- C [No. 69], neutral point defect Hᵢ, supercell size: 24 atoms: HSEsol computed gap between filled and empty levels 0.000 eV, largest spin moment on one atom 0.133 μB
- BiS₃Sb [No. 8], point defect Hf_Bi (3-fold site), 1 out of 6: DFT-LDA computed gap between filled and empty levels 0.000 eV
- BiNa₃O₄ [No. 13], neutral point defect V_Na (site 3 of 3), supercell size: 32 atoms: HSE06+D3(BJ) computed gap between filled and empty levels 1.964 eV, net spin moment of the cell 1 μB, largest spin moment on one atom 0.445 μB
- Mo₂S₂SeTe [No. 156]: vdW-DF2 computed gap between filled and empty levels 0.000 eV
- In3GaS4 [P3m1], Sn substituting for In (site 1 of 3), 1 in 12: PBE+D3(BJ) computed gap between filled and empty levels 0.000 eV
- Cd₄SSeTe₂ [No. 156]: DFT (PBE) computed gap between filled and empty levels 0.067 eV
- AsIn₂P [No. 115], neutral point defect In_P, supercell size: 32 atoms: DFT (PBEsol) computed gap between filled and empty levels 0.000 eV
- In3AsSb2 [Cm]: DFT (PBEsol) computed gap between filled and empty levels 0.000 eV
- MoSTe [Cm], Bi substituting for Mo (next to 1 S and 5 Te), 25% Bi: DFT-LDA computed gap between filled and empty levels 0.000 eV
- As₄Ga₃In₄Sb₃ [No. 1], neutral point defect V_Sb (next to 4 In), supercell size: 28 atoms: PW91 computed gap between filled and empty levels 0.000 eV
- InGaPAs [R3m], Te substituting for P, 1 in 7: DFT (PBE) computed gap between filled and empty levels 0.000 eV
- naquite (FeSi), point defect Co_Fe, 1 out of 16: r2SCAN meta-GGA (remark: doubtful: the moment doesn't fit the electron count, so bands are partly filled on this k-mesh) computed gap between filled and empty levels 0.000 eV